| compound | symmetry | case | theory | remark | result |
|---|---|---|---|---|---|
| CaGe4O9 | C2, monoclinic | - | MACE-MPA-0 (machine-learned potential) | - | lowest optical phonon frequency at Γ (imaginary shown as negative) 100.1 cm^-1 |
| AuCuIn8Ni2 | P422, tetragonal | - | HSE06 | - | electronic DOS in a window of about ±0.4 eV centered on the Fermi energy 0.356 states/eV per atom |
| C14H12CoN2O10 | P-1, triclinic | under 4 GPa | r2SCAN+rVV10 | doubtful | maximum spin magnetic moment on a single atom 2.665 μB |
| Al5CoNiTi4 | Pm, monoclinic | biaxially strained by -1% in the (010) plane | r2SCAN | - | lattice parameter along the a axis 6.731 angstrom; b-axis lattice constant 2.992 angstrom; length of lattice vector c 8.276 angstrom; ρ_calc 4.436 g/cm³; mean nearest-neighbor separation 2.490 angstrom; minimum first-shell distance around Ni 2.428 angstrom |
| Al5GeRu4 | Cmmm, orthorhombic | - | LAK | - | electronic DOS in a window of about ±0.2 eV centered on the Fermi energy 0.185 states/eV per atom |
| Ba2FLuO3 | P4/nmm, tetragonal | - | r2SCAN | - | orientationally averaged effective hole mass (harmonic average) 1.431 m0 |
| Cl6Cs2KRh | Fm-3m, cubic | - | r2SCAN | - | volume per atom 30.1 A^3/atom |
| PbBi2Ta2O9 | I4/mmm | - | HSE06 | - | calculated minimum direct energy gap 3.966 eV; median energy of optical excitations 7.491 eV |